Computed values

Within r2SCAN+rVV10, trigonal lithium zirconium chloride (Li$_{2}$ZrCl$_{6}$) [P$\bar{3}$1m] is found to have a bulk elastic modulus of 18 GPa. Within r2SCAN+U, P2-sodium cobalt oxide is found to have a bulk elastic modulus of 158 GPa. Within r2SCAN+U, triclinic NaMn(CO$_{3}$)$_{2}$ [P$\bar{1}$] is found to have a bulk elastic modulus of 67 GPa. Within r2SCAN+U, monoclinic Ag$_{2}$CuP$_{4}$O$_{12}$ [C2/c] is found to have a bulk elastic modulus of 47 GPa. tetragonal Cs$_{2}$Rb$_{4}$O [I4/mmm] was studied in r2SCAN meta-GGA, where its bulk elastic modulus equals 3 GPa. Within DFT (PBEsol), tetragonal dizirconium silicide (Zr$_{2}$Si) [I4/mcm] is found to have a bulk elastic modulus of 135 GPa. Within r2SCAN meta-GGA, orthorhombic CaLaAuSi3 (calcium lanthanum gold silicide) [Fmmm] is found to have a bulk elastic modulus of 87 GPa. tetragonal Nb$_{2}$Rh [P4$_{2}$/mnm] was studied in r2SCAN meta-GGA, where its bulk elastic modulus equals 221 GPa. rhombohedral Ni$_{3}$InSnSe$_{2}$ [R$\bar{3}$m] was studied in r2SCAN+rVV10, where its bulk elastic modulus equals 89 GPa. Within r2SCAN+rVV10, ZrAuIn [F-43m] is found to have a bulk elastic modulus of 123 GPa. monoclinic Na$_{3}$GaS$_{3}$ [P2$_{1}$/c] was studied in r2SCAN meta-GGA, where its bulk elastic modulus equals 28 GPa. hexagonal Sc$_{5}$As$_{4}$Te [P6$_{3}$/mmc] was studied in DFT (PBEsol), where its bulk elastic modulus equals 88 GPa.